Calculated properties

HSE06 gives HfZr2 (P-6m2, hexagonal) a V/N of 22.9 A^3/atom.